HISS run on Cl_O in amorphous In-Ga oxide (In:Ga = 1:2) (remark: a learned potential made the glass; not checked against measurements) finished: standard deviation over sites of the Fermi level, counted upwards from the conduction band minimum, at which the ion takes two electrons and parts into a neutral O vacancy and a distant ion (charge +1) = 0.39 eV
HSE06 hybrid DFT run on a-InGaZnO (In:Ga:Zn = 1:3:6) with one O atom replaced by Cl (remark: a learned potential made the glass; not checked against measurements; some of the neutral vacancies are shallow in r2SCAN, and may ionise in a larger cell) finished: standard deviation over sites of the Fermi level, counted upwards from the conduction band minimum, at which the ion takes two electrons and parts into a neutral O vacancy and a distant ion (charge +1) = 0.35 eV
DD-PBE0 run on F_O in a-InGaZnO₄ (cooling rate 270 K/ps) (remark: a learned potential made the glass; not checked against measurements; the sites that gave a value needn't be typical) finished: standard deviation over sites of the Fermi level, counted upwards from the conduction band minimum, at which the ion takes two electrons and parts into a neutral O vacancy and a distant ion (charge +1) = 0.21 eV